1. Si–Si bond scission by HF2⁻ in water for the silicon model cluster Si(OH)F2–SiH3, associative pathway, 3 additional explicit waters, etchant concentration 1 mol/L: PBE0-D3(BJ)/SMD//B3LYP-D4 (remark: this method missed its lab check) G(reactant complex) − G(separated reactants) at 25 °C 13.6 kJ mol⁻¹, activation free energy ΔG‡ from the isolated reactants to TS1 at 25 °C (H transfer with formation of the Si-F bond) 27.9 kJ mol⁻¹, Gibbs free energy of the first intermediate (adduct) relative to the separated reactants at 25 °C 1.8 kJ mol⁻¹, G_rel of TS2 (Si–F forming, 3 × H transfer, 25 °C, zero at isolated reactants) 46.8 kJ mol⁻¹, Gibbs energy ΔG of the 2nd intermediate (addition complex) relative to the infinitely separated reactants at 25 °C 3.1 kJ mol⁻¹, Gibbs energy of the third transition state relative to the separated reactants (Si-Si breaks, 25 °C) 61.4 kJ/mol
2. aqueous-phase reaction in which peroxyacetic acid oxidizes the Si–H bond of the silicon model cluster Si(SiH3)2(OH)–H, 3 additional explicit water molecules, 1 M etchant, stepwise oxidation: r2SCAN-D4/SMD//B3LYP-D4 (remark: this method missed its lab check) G(reactant complex) − G(separated reactants) at 25 °C 15.4 kJ mol⁻¹, free energy of the Si–O bond-forming transition state TS1 relative to the isolated reactants at 25 °C 73.7 kJ mol⁻¹, Gibbs free energy of the first intermediate (adduct) relative to the separated reactants at 25 °C 56.2 kJ mol⁻¹, Gibbs free energy change from the isolated reactants to the second transition state (involving 2 H transfers) at 25 °C 56.1 kJ mol⁻¹, Gibbs energy ΔG of the 2nd intermediate (addition complex) relative to the infinitely separated reactants at 25 °C 33.1 kJ mol⁻¹, Gibbs energy of the third transition state relative to the separated reactants (H-O forms, Si-H breaks, O-O breaks and 3 H transfers, 25 °C) 52.7 kJ/mol
3. H3O⁺-assisted cleavage of the Si–O bond by H3PO4 in water for the Si(OSiH3)2F-OSiH3 cluster model of SiO2, 3 more waters included explicitly, 1 mol dm⁻³ etchant with its components already associated, proceeds associatively: ωB97M-V/SMD//B3LYP-D4 (remark: this method missed its lab check) G(reactant complex) − G(separated reactants) at 25 °C 19.3 kJ mol⁻¹, free energy of the Si–O bond-forming transition state TS1 relative to the isolated reactants at 25 °C 52.0 kJ mol⁻¹, Gibbs free energy of the first intermediate (adduct) relative to the separated reactants at 25 °C 43.4 kJ mol⁻¹, Gibbs energy ΔG of the 2nd intermediate (addition complex) relative to the infinitely separated reactants at 25 °C 58.9 kJ mol⁻¹, Gibbs free energy of TS3 (Si-O bond cleavage) relative to the separated reactants at 25 °C 60.8 kJ mol⁻¹, relative Gibbs energy of the post-reaction complex (25 °C, separated reactants as zero) 35.8 kJ mol⁻¹
4. aqueous cleavage of the Si-C bond of Si(OH)3-CH2OH (a cluster model of a low-k film, as made or after a plasma) by acid hydrolysis with H3O⁺, dissociative mechanism, 3 additional explicit waters, etchant concentration 1 mol/L: LC-ωPBE-D3(BJ)/SMD//B3LYP-D4 (remark: this method missed its lab check; probably too high, as the hydronium must stay beside the bond) G(reactant complex) − G(separated reactants) at 25 °C 29.8 kJ mol⁻¹, Gibbs energy of the first transition state relative to the separated reactants (Si-C breaks and H transfer, 25 °C) 190.4 kJ/mol, G_INT − ΣG(isolated reactants) at 25 °C for the bond-broken intermediate with the vacated site unoccupied 126.3 kJ mol⁻¹, relative Gibbs energy of the post-reaction complex (25 °C, separated reactants as zero) -78.2 kJ mol⁻¹
5. aqueous-phase scission of the indium–oxygen bond in In(OH)F(H2O)-OIn(OH)2(H2O) (a molecular model for In2O3) by HCl, microsolvated by 3 additional H2O, c(preassociated etchant) = 1 mol/L, entering ligand first adds to the metal center: ωB97M-V/SMD//B3LYP-D4 (remark: this method missed its lab check; includes the metal's uptake of water; the metal may hold too few waters; forms with a further bridge, which can be much lower, were left out) G(reactant complex) − G(separated reactants) at 25 °C -98.2 kJ mol⁻¹, free energy of the In–Cl bond-forming transition state TS1 relative to the isolated reactants at 25 °C -53.2 kJ mol⁻¹, G_rel of the intermediate after coordination of a new non-water ligand to the metal and before bond cleavage (25 °C, reference: separated reactants) -116.6 kJ mol⁻¹, G(TS2) − G(separated reactants) for the In–O bond-breaking step at 25 °C -72.2 kJ mol⁻¹, relative Gibbs energy of the post-reaction complex (25 °C, separated reactants as zero) -74.9 kJ mol⁻¹
6. Ga-As bond breaking by acid hydrolysis (H3O⁺, aqueous) in the Ga(OH)2(H2O)-AsH2 cluster model of GaAs, microsolvated by 6 additional H2O, c(etchant) = 1 mol/L, bond hydrolysis: PBE0-D3(BJ)/SMD//B3LYP-D4 (remark: this method missed its lab check; includes the metal's uptake of water; the metal may hold too few waters) G(reactant complex) − G(separated reactants) at 25 °C -35.2 kJ mol⁻¹, Gibbs energy of the first transition state relative to the separated reactants (3 H transfers, 25 °C) 35.2 kJ/mol, G_rel of the intermediate (bond retained, no new ligand but H₂O on the metal, T = 25 °C, isolated reactants as zero) 1.0 kJ mol⁻¹, relative Gibbs energy of the post-reaction complex (25 °C, separated reactants as zero) -14.1 kJ mol⁻¹
7. reaction of aqueous HF2⁻ with SiH(SiH3)2-Br (a cluster model of Si after halogen etching) that breaks the Si-Br bond, associative pathway, 3 additional explicit waters, etchant concentration 1 mol/L: r2SCAN-D4/SMD//B3LYP-D4 (remark: this method missed its lab check) G(reactant complex) − G(separated reactants) at 25 °C 21.1 kJ mol⁻¹, ΔG(INT) vs. separated reactants (adduct, 25 °C) -11.6 kJ mol⁻¹, G(TS2) − G(separated reactants) for the Si–Br bond-breaking step at 25 °C 52.9 kJ mol⁻¹, relative Gibbs energy of the post-reaction complex (25 °C, separated reactants as zero) -33.5 kJ mol⁻¹
8. Si-N bond breaking by 2 HF (aqueous, Si3N4 cluster model Si(NH2)3-NH2), 3 more waters included explicitly, 1 mol dm⁻³ etchant with its components already associated, proceeds associatively: ωB97M-V/C-PCM//B3LYP-D4 (remark: this method missed its lab check) G(reactant complex) − G(separated reactants) at 25 °C -4.5 kJ mol⁻¹, free energy of the Si–F bond-forming transition state TS1 relative to the isolated reactants at 25 °C 3.1 kJ mol⁻¹, Gibbs free energy of the first intermediate (adduct) relative to the separated reactants at 25 °C -47.2 kJ mol⁻¹, Gibbs free energy change from the isolated reactants to the second transition state (involving 2 H transfers) at 25 °C -41.0 kJ mol⁻¹, Gibbs energy ΔG of the 2nd intermediate (addition complex) relative to the infinitely separated reactants at 25 °C -73.1 kJ mol⁻¹, Gibbs free energy of TS3 (Si-N bond cleavage) relative to the separated reactants at 25 °C -40.9 kJ mol⁻¹
9. H3O⁺-assisted cleavage of the In–O bond by HF in water for the InF2(H2O)-OIn(OH)2(H2O) cluster model of In2O3, microsolvated by 3 additional H2O, c(preassociated etchant) = 1 mol/L, entering ligand first adds to the metal center: LC-ωPBE-D3(BJ)/SMD//B3LYP-D4 (remark: this method missed its lab check; includes the metal's uptake of water; the metal may hold too few waters; forms with a further bridge, which can be much lower, were left out) G(reactant complex) − G(separated reactants) at 25 °C -127.7 kJ mol⁻¹, free energy of the In–F bond-forming transition state TS1 relative to the isolated reactants at 25 °C -99.7 kJ mol⁻¹, G_rel of the intermediate after coordination of a new non-water ligand to the metal and before bond cleavage (25 °C, reference: separated reactants) -143.0 kJ mol⁻¹, relative Gibbs energy of the post-reaction complex (25 °C, separated reactants as zero) -83.2 kJ mol⁻¹
10. cleavage of the Si–H bond in the silicon cluster model SiH(SiH3)2–H by HCl in aqueous solution, 3 extra explicit H2O, [preassociated etchant] = 1 M, direct route, no adduct: DLPNO-CCSD(T)/CBS//B3LYP-D4 plus ωB97M-V/SMD solvation (remark: this method missed its lab check) G(reactant complex) − G(separated reactants) at 25 °C 32.2 kJ mol⁻¹, G(TS) − ΣG(isolated reactants) at 25 °C for Si–Cl formation and Si–H scission with transfer of 2 H 112.2 kJ mol⁻¹, relative Gibbs energy of the post-reaction complex (25 °C, separated reactants as zero) -17.0 kJ mol⁻¹
11. the aqueous cleavage of the Ge-Ge bond of GeH2(GeH3)-GeH3 (a cluster model of germanium) by NH3, 3 further explicit waters, etchant at 1 mol/L, direct path with no adduct: r2SCAN-D4/SMD//B3LYP-D4 (remark: this method missed its lab check) G(reactant complex) − G(separated reactants) at 25 °C 27.5 kJ mol⁻¹, Gibbs energy of the first intermediate relative to the separated reactants (with the bond broken and a new group on the center, 25 °C) 138.6 kJ/mol, free energy of intermediate 2, with the bond cleaved and a new group on the centre, relative to the isolated reactants at 25 °C 139.1 kJ mol⁻¹, Gibbs free energy change at 25 °C from the isolated reactants to the third transition state (transfer of hydrogen) 144.2 kJ mol⁻¹, relative Gibbs energy of the post-reaction complex (25 °C, separated reactants as zero) 61.6 kJ mol⁻¹
12. Si–O bond cleavage by aqueous HF2⁻ in the low-k organosilicate cluster model Si(CH3)(OH)2-OSi(OH)3, associative pathway, 3 additional explicit waters, etchant concentration 1 mol/L: LC-ωPBE-D3(BJ)/SMD//B3LYP-D4 (remark: this method missed its lab check) G(reactant complex) − G(separated reactants) at 25 °C 3.4 kJ mol⁻¹, activation free energy ΔG‡ from the isolated reactants to TS1 at 25 °C (H transfer with formation of the Si-F bond) 51.2 kJ mol⁻¹, Gibbs free energy of the first intermediate (adduct) relative to the separated reactants at 25 °C 49.8 kJ mol⁻¹, Gibbs energy ΔG of the 2nd intermediate (addition complex) relative to the infinitely separated reactants at 25 °C 49.3 kJ mol⁻¹, Gibbs free energy of TS3 (Si-O bond cleavage) relative to the separated reactants at 25 °C 54.0 kJ mol⁻¹, relative Gibbs energy of the post-reaction complex (25 °C, separated reactants as zero) 10.5 kJ mol⁻¹
13. the aqueous cleavage of the Si-Si bond of SiH2(SiH3)-SiH3 (a cluster model of silicon) by water (helped by HF), 3 further explicit waters, etchant at 1 mol/L, direct path with no adduct: ωB97M-V/C-PCM//B3LYP-D4 (remark: this method missed its lab check) G(reactant complex) − G(separated reactants) at 25 °C 35.6 kJ mol⁻¹, ΔG(separated reactants → TS, 25 °C) for concerted Si–O formation, Si–Si cleavage and 4 H transfers 147.2 kJ mol⁻¹, relative Gibbs energy of the post-reaction complex (25 °C, separated reactants as zero) -36.6 kJ mol⁻¹
14. the aqueous cleavage of the Ge-Te bond of GeH2(OH)-TeGeH3 (a cluster model of GeTe) by HF, 3 further explicit waters, etchant at 1 mol/L, associative path: ωB97M-V/SMD//B3LYP-D4 (remark: this method missed its lab check) G(reactant complex) − G(separated reactants) at 25 °C 20.0 kJ mol⁻¹, Gibbs free energy of the first transition state (Ge-F bond formation and 2 H transfers) relative to the separated reactants at 25 °C 58.4 kJ mol⁻¹, ΔG(INT) vs. separated reactants (adduct, 25 °C) 53.3 kJ mol⁻¹, G(TS2) − G(separated reactants) for the Ge–Te bond-breaking step at 25 °C 63.6 kJ mol⁻¹, relative Gibbs energy of the post-reaction complex (25 °C, separated reactants as zero) 52.2 kJ mol⁻¹
15. the aqueous cleavage of the Si-Si bond of Si(SiH3)F2-SiH3 (a cluster model of silicon) by acid hydrolysis with H3O⁺, 3 further explicit waters, etchant at 1 mol/L, direct path with no adduct: DLPNO-CCSD(T)/CBS//B3LYP-D4 plus ωB97M-V/SMD solvation (remark: this method missed its lab check; probably too high, as the hydronium must stay beside the bond) G(reactant complex) − G(separated reactants) at 25 °C 40.5 kJ mol⁻¹, Gibbs energy of the transition state relative to the separated reactants (Si-O forms, Si-Si breaks and H transfer, 25 °C) 165.4 kJ/mol, relative Gibbs energy of the post-reaction complex (25 °C, separated reactants as zero) -69.3 kJ mol⁻¹
16. H3O⁺-promoted hydrolysis of the Ge-F bond of [GeF4-F]⁻ in water, associative pathway, 3 additional explicit waters, etchant concentration 1 mol/L: PBE0-D3(BJ)/SMD//B3LYP-D4 (remark: this method missed its lab check) G(reactant complex) − G(separated reactants) at 25 °C 22.8 kJ mol⁻¹, ΔG(INT) vs. separated reactants (adduct, 25 °C) 8.5 kJ mol⁻¹, free energy at 25 °C of the transition state TS2 for Ge–F cleavage with 2-fold H transfer relative to the reactants at infinite separation 57.0 kJ mol⁻¹, relative Gibbs energy of the post-reaction complex (25 °C, separated reactants as zero) 20.4 kJ mol⁻¹